Crystal  Space group  System  Functional  Remark  Density of states within about 0.4 eV of the Fermi level [states/eV per atom]
B8 AlP  -  neutral antisite aluminum on the phosphorus sublattice, simulation box of 72 atoms  HSE12s  -  0.104
GaV<sub>2</sub>Ta  P4/mmm  -  HSE06  -  0.579
Cu<sub>8</sub>Ru<sub>3</sub>  C2/m  silver incorporated on the ruthenium sublattice (next to 11 Cu and 1 Ru), on 1 of 9 sublattice sites  r²SCAN+SOC  -  0.913
CuLaMg<sub>4</sub>  P-62m  neutral antisite magnesium on the lanthanum sublattice, simulation box of 54 atoms  LDA  -  0.632
Ni<sub>4</sub>PtHf  F-43m  neutral hafnium monovacancy, simulation box of 24 atoms  HSE06  doubtful  0.619
PdZr<sub>2</sub>Hf  P4/mmm  copper incorporated on the palladium sublattice, on 1 of 8 sublattice sites  r²SCAN+rVV10  -  0.880
Sr2Ir2GaSi  P4mm  neutral Ir vacancy, 24-atom cell  r2SCAN  -  0.484
Al<sub>2</sub>Cu<sub>3</sub>Ti  P6<sub>3</sub>/mmc  zinc incorporated on the aluminum sublattice, on 1 of 12 sublattice sites  r2SCAN  -  0.453
tetragonal GeP  -  neutral native phosphorus interstitial, simulation box of 32 atoms  LDA  -  0.266
CoNb<sub>4</sub>As  P4/mcc  neutral cobalt monovacancy, simulation box of 24 atoms  HSE06  -  0.599
AlLuSi  Cmcm  neutral antisite lutetium on the aluminum sublattice, simulation box of 36 atoms  PBEsol  -  0.348
LaCoNi  P-6m2  Au substituting for Co, 1 in 8  HSE06  -  0.407